Simulation summary

At the transition-state theory on optB88-vdW//r²SCAN+rVV10 level, bis(ethylcyclopentadienyl)ruthenium adsorbed on a full inhibitor layer of HCOOH (bound by HCOOH + OH* → CHO2* + H2O; 4.1 per nm²) on a-SiO₂ with a surface OH coverage of 4.1 per nm² (lateral cell area 1.45 nm², under 10 Pa of gas) (remark: not checked against measurements; one patch of a glass that a learned potential made; the slab has a lower form; with estimated vibrations) shows a log10 of the equilibrium fractional coverage by the intact molecule, ignoring reactions (250 °C) of -5.0.